According to r2SCAN+U, Li₄MnV₃(PO₄)₄ in No. 6 has an electric field gradient Vzz at Mn of 3.39 ×10²¹ V/m², an asymmetry parameter of the electric field gradient at Mn of 0.24, a Mn quadrupolar coupling constant CQ (absolute value) of 27.0 MHz and a highest ν_NQR(Mn) of 8.02 MHz.